Computed values

## glassy In2O3, O atom (bonded to 3 In; 2.56 Å from the defect) at an O vacancy holding two H (charge 0; as two H on metals; the missing O was bonded to 4 In; nearest metals In at 2.1 Å, In at 2.2 Å, In at 2.4 Å, In at 2.9 Å and In at 3.9 Å)
DFT-r2SCAN results
remark: such values missed their lab check; a learned potential made the glass
electric quadrupole coupling constant C_Q of the O-17 nucleus: 4.42 MHz
quadrupole asymmetry parameter η: 0.62